First-principles data

crystal & case & theory & remark & reaction energy of the conversion [eV] \\
\hline
bare a-Al$_{2}$O$_{3}$ slab & reaction Al* + BBr3(g) → [1 B in Al's place]* + AlBr3(g) at a top Al atom (originally bonded to 3 O), surface area of 1.11 nm² per cell & r2SCAN+rVV10 & not checked against measurements; one patch of a glass that a learned potential made & -1.71 \\